DFT results

According to rev-vdW-DF2, Co(cyclo[CCHCHCHCH]) adsorbed on Si-terminated CoSi2(111) has a minimum adsorbate–surface Co–Si distance of 2.38 Å, a shortest bond from adsorbate Co to surface Co of 2.66 Å, a minimum adsorbate–surface C–Si distance of 1.90 Å, a largest Co-C bond length inside the adsorbate of 2.13 Å and a maximum C-C bond length within the adsorbate of 1.45 Å.

At the rev-vdW-DF2 level, Co(acac)2 adsorbed on Co/Si-terminated CoSi(100) precovered with 15.4 Si per nm² (1.56 nm² cell, acac: acetylacetonate) (remark: the surface itself rearranges; the layer is metastable) shows a minimum adsorbate–surface Co–Si distance of 2.23 Å, a maximum C-C bond length within the adsorbate of 1.51 Å, a largest Co-O bond length inside the adsorbate of 1.87 Å and a largest C-O bond length inside the adsorbate of 1.29 Å.